GGA-PBEsol run on orthorhombic TiWB2(010) slab in #26, film 9.0 angstroms in thickness finished: vacuum work function = 4.56 eV
mBEEF run on monoclinic MgCdZnTe3(010) slab in #8, film 8.9 angstroms in thickness (remark: doubtful: it includes the strain energy of another functional's geometry) finished: γ_surf = 0.27 J/m²
optB88-vdW run on tetragonal YRu2Ga2B in #123, neutral Ru on the Ga site (Ru_Ga), 24-atom supercell, elemental reference states (remark: doubtful: it includes the strain energy of another functional's geometry) finished: energy of formation = 1.93 eV
GGA-PBEsol run on monoclinic HgAlGaSe2 in #12 (remark: doubtful) finished: average electron effective mass = 0.26 m_0
HSE06 run on rhombohedral MgAgCl3 in #148 finished: calculated direct gap E_g,dir = 4.651 eV
r²SCAN run on HfNi2Si2 in I4/mmm, K substituting for Hf, 1 in 5 finished: density of states N(E) averaged over approximately E_F ± 0.4 eV = 0.560 states/eV per atom
r²SCAN run on tetragonal CaSc2Pd2 in #127 finished: cell length a = 7.884 Å, cell parameter along the c axis = 3.409 Å
PBEsol+D3 run on monoclinic Cd2SnZn2Te5 in #8, neutral vacancy on the Te sublattice (V_Te) (next to 3 Cd and 1 Zn), 30-atom supercell, elemental reference states (remark: doubtful: it includes the strain energy of another functional's geometry) finished: energy of formation = 2.88 eV
HSE06 run on tetragonal CuInSn2(110) slab in #123, film 4.5 angstroms in thickness (remark: doubtful: it includes the strain energy of another functional's geometry) finished: γ_surf = 0.45 J/m²
HSE06 run on Co2NiCu in R3m, (11-20) surface, 4.9 Å film (remark: doubtful: it includes the strain energy of another functional's geometry) finished: γ_surf = 1.64 J/m²
GGA-PBEsol run on cubic Mg3Au4Sn in #229, Sb on the Sn site (Sb_Sn), 1 in every 4 substituted finished: density of states N(E) averaged over approximately E_F ± 0.4 eV = 0.287 states/eV per atom
vdW-DF-cx run on tetragonal Au2AgSn in #123 finished: density of states N(E) averaged over approximately E_F ± 0.4 eV = 0.299 states/eV per atom